Simulation summary

Crystal & Space group & System & Theory & Remark & Result \\
\hline
Be₂Hf₂AlSb & P-6m2, no. 187 & +1.6% (0001) biaxial strain, out-of-plane dimension fixed & LDA & - & mean distance to the nearest neighbour 2.483 Å; shortest distance from Hf to its first shell of neighbours 2.856 Å; longest distance from Hf to its first shell of neighbours 2.941 Å \\
MnFeCo₃Ni₃ & R-3m, no. 166 & - & r2SCAN & - & density of states within about 0.2 eV of the Fermi level 0.645 states/eV per atom; spin polarisation near the Fermi level -55.38 %; largest spin moment on one atom 3.341 μB \\
Ta₃Ge₄Si₂ & C222, no. 21 & +2% [001] uniaxial strain, lateral dimensions fixed & PBEsol & doubtful & energy relative to the unstrained cell 7.963 meV/atom \\
WMo & Ama2, no. 40 & (010) in-plane biaxial strain of -0.8% & EAM (force field) & - & energy relative to the unstrained cell 3.083 meV/atom; mean in-plane stress, positive in tension -3.729 GPa \\
Gd₂Mo₃Si₄ & P2₁/c, no. 14 & - & PBE+U & - & largest spin moment on one atom 6.900 μB \\
Cu₂GaAlO₄ & P-3m1, no. 164 & [11-20] axis strained uniaxially by +0.5% & PBEsol & doubtful & hole mass (harmonic mean over directions) 3.262 m_e \\
In₄NAs₃ & Pmm2, no. 25 & (010) in-plane biaxial strain of -2% & PBE & - & density of states within about 0.2 eV of the Fermi level 0.049 states/eV per atom \\
MoNbTi₂O₈ & C2/m, no. 12 & (010) in-plane biaxial strain of -2% & PBEsol & - & longest distance from O to its first shell of neighbours 2.031 Å; strain normal to the (010) plane 2.229 % \\
Mn2PdCdSb2 & R3m & - & PBEsol & not the ground state & volume 21.4 Å³ per atom \\
BaPt₅ & P6/mmm, no. 191 & (11-20) in-plane biaxial strain of +0.5% & PBEsol & - & volume 19.1 Å³ per atom \\
ZrS2 & Fm-3m & - & PBE+D3(BJ) & - & volume 19.8 Å³ per atom \\
Co₇PtPd₆ & P4/mmm, no. 123 & P = 4 GPa & PBEsol & - & lattice constant a 2.619 Å; lattice constant c 25.50 Å; density 11.83 g/cm³; mean distance to the nearest neighbour 2.596 Å; shortest distance from Co to its first shell of neighbours 2.592 Å; longest distance from Co to its first shell of neighbours 2.619 Å \\